Calculated properties

r2SCAN molecular dynamics predicts that the recoil ejection of Rh from the surface of adsorbate-free Rh(111) (E_recoil = 7.48 eV, directed along the outward normal, on the topmost Rh (9 Rh–Rh bonds to the slab), A_cell = 0.75 nm², T = 0 K, single run) has a normal translational energy En of Rh at time 145.73 fs of 0.87 eV, a normal translational energy En of Rh at time 187.73 fs of 0.57 eV and a normal translational energy En of Rh at time 241.73 fs of 0.42 eV.